Simulation summary

Calculations on P on Y's site in YAG (Y3Al5O12) in Ia-3d with DFT-r2SCAN yield a QTAIM charge of the P atom with the defect in the +2 charge state of 3.88 e and a QTAIM charge of the P atom with the defect in the 0 charge state of 2.23 e.